Computed values

| Compound | System | Method | Shortest adsorbate-surface Ir-Ir bond length [angstrom] | Shortest adsorbate-to-substrate Cl–Ir bond distance [angstrom] | Maximum Ir-Cl bond length within the adsorbate [angstrom] |
|---|---|---|---|---|---|
| IrCl₃ on the (111) surface of iridium precovered with 7.8 CH₃ species per nm² | surface cell area 1.03 nm² | rev-vdW-DF2 | 2.57 | 2.34 | 2.32 |